crystal	symmetry	functional	result
Sr2CoCuN	P4/mmm	DFT (r2SCAN)	average Bader volume of Sr 19.1 Å3; average Bader volume of Co 19.7 Å3; average Bader volume of Cu 29.8 Å3; average Bader volume of N 14.2 Å3
triclinic K2Na2P4O12·2H2O	P-1	DFT (r2SCAN)	Pugh ratio (K/G) 1.92; longitudinal wave speed c_L 4.45 km/s; speed of sound (transverse waves) 2.47 km/s; Debye velocity 2.75 km/s; θ_D 349 K; minimum lattice thermal conductivity 0.95 W/m·K